[r2SCAN on HSE06 geometries] wurtzite GaN, scandium–fluorine complex (Sc_Ga–Fᵢ), charge 0, spin 1/2, about Cs symmetry, nucleus: Ga with 4 N at 1.94 to 1.95 Å, 4.15 Å from the atom with the most spin, mean of 2 alike (remark: this charge is never the stable one): ⁶⁹Ga quadrupole coupling constant = -1.19 MHz, Voronoi atomic spin population ρ = 0.003 electrons
[DD-PBE0 on HSE06 geometries] beta-Ga₂O₃, beryllium–tin complex (Be_Ga–Sn_Ga), charge +1, spin 1/2, on the Ga site with 4 O at a mean 1.84 Å and the Ga site with 6 O at a mean 2.00 Å, about Cs symmetry, nucleus: Ga with 4 O at 1.83 to 1.88 Å, 4.39 Å from the atom with the most spin: ⁶⁹Ga quadrupole coupling constant = 17.9 MHz, Voronoi atomic spin population ρ = 0.000 electrons